{"formula": "Cd2HgSe2Te", "sg": "Imm2, no. 44", "xc": "mBEEF", "remark": "doubtful: it includes the strain energy of another functional's geometry", "heat of formation [eV atom⁻¹]": -0.5}